Computed values

Pb4HgTeSe4 [No. 87]
functional: DFT (PBEsol)
density of states within about 0.2 eV of the Fermi level: 0.185 states/eV per atom
shear modulus (Hill average): 16.50 GPa
Young's modulus (Hill average): 44.80 GPa
elastic constant C11: 85.41 GPa
elastic constant C12: 46.70 GPa
elastic constant C13: 21.55 GPa

Cu3ZnGa2 [No. 123]
functional: DFT (PBEsol)
density of states within about 0.2 eV of the Fermi level: 0.234 states/eV per atom

WMo5Al2 [No. 115]
functional: LDA+SOC
density of states within about 0.2 eV of the Fermi level: 0.453 states/eV per atom

FeCo2Sb [No. 139]
functional: DFT-LDA
density of states within about 0.2 eV of the Fermi level: 1.261 states/eV per atom
mean Fermi velocity: 2.167 10⁵ m/s
spin polarisation near the Fermi level: -45.05 %
largest spin moment on one atom: 2.461 μB

MoNbS2Se2 [No. 187], in the MoVS2Se2 lattice
functional: r2SCAN+D3(BJ)
density of states within about 0.2 eV of the Fermi level: 0.517 states/eV per atom

TaMo2C [No. 194]
functional: r2SCAN meta-GGA
density of states within about 0.2 eV of the Fermi level: 0.698 states/eV per atom

HfSe [P-6m2]
functional: DFT-LDA
density of states within about 0.2 eV of the Fermi level: 0.076 states/eV per atom

W5Ag [No. 65], under biaxial strain of +1% in the (001) plane
functional: DFT (PBEsol)
density of states within about 0.2 eV of the Fermi level: 0.923 states/eV per atom
energy relative to the unstrained cell: 4.584 meV/atom
mean in-plane stress, positive in tension: 4.325 GPa

Ru2PtAl3 [No. 65], under 1.5 GPa
functional: DFT (PBEsol)
density of states within about 0.2 eV of the Fermi level: 0.269 states/eV per atom

W2Nb [No. 63]
functional: optB88-vdW
density of states within about 0.2 eV of the Fermi level: 0.426 states/eV per atom

Ba3LaO4 [No. 12]
functional: r2SCAN meta-GGA
density of states within about 0.2 eV of the Fermi level: 0.224 states/eV per atom

MgAuZn2 [No. 119]
functional: DFT-LDA
density of states within about 0.2 eV of the Fermi level: 0.235 states/eV per atom
mean Fermi velocity: 10.77 10⁵ m/s

diniobium nitride (Nb2N) [No. 136]
functional: DFT (PBEsol)
density of states within about 0.2 eV of the Fermi level: 0.709 states/eV per atom

MgGaPd2 [No. 225]
functional: rSCAN
density of states within about 0.2 eV of the Fermi level: 0.373 states/eV per atom
mean Fermi velocity: 9.166 10⁵ m/s

TiRuNiAl [F-43m]
functional: r2SCAN meta-GGA
remark: doubtful: the average over energy may be far from the value at the Fermi level itself, and can even change the other way
density of states within about 0.2 eV of the Fermi level: 0.718 states/eV per atom

Ti3TaC [No. 221]
functional: TM
density of states within about 0.2 eV of the Fermi level: 0.994 states/eV per atom